| crystal | system | functional | remark | computed E$_g$ (slab, before recoil) [eV] |
|---|---|---|---|---|
| Si(100)-(2×1), with one OH and one H on each dimer, and every OH on the same side of the row, then modified (OH replaced by F: 2.5 per nm²) | recoil ejection of F from the surface, kick along the outward normal to the F atom, which has 1 F-Si bond to the surface and lies 0.60 Å below the highest atom, 1.18 nm² cell at 0 K | DFT-r2SCAN | on a coarse k-mesh that may miss the band edges | 1.57 |